DFT results

Calculations on the silyl-transfer reaction BCl3 + Si2H6 → BCl2SiH3 + SiH3Cl in the gas phase with ωB97M-V//ωB97X-D3(BJ) (remark: not checked against measurements) yield a Gibbs energy of reaction at 100 °C and 1 bar of -5.5 kJ/mol, a Gibbs energy of reaction at 200 °C and 1 bar of -6.8 kJ/mol, a Gibbs energy of reaction at 300 °C and 1 bar of -8.0 kJ/mol and a Gibbs energy of reaction at 400 °C and 1 bar of -9.1 kJ/mol.
Calculations on the gas-phase ligand exchange Pt(MeCp)(CH3)3 + AlI3 → Pt(MeCp)(CH3)2I + Al(CH3)I2 with ωB97M-V//ωB97X-D3(BJ) (remark: not checked against measurements) yield a Gibbs energy of reaction at 100 °C and 1 bar of 4.2 kJ/mol, a Gibbs energy of reaction at 200 °C and 1 bar of 1.9 kJ/mol, a Gibbs energy of reaction at 300 °C and 1 bar of -0.6 kJ/mol and a Gibbs energy of reaction at 400 °C and 1 bar of -3.2 kJ/mol.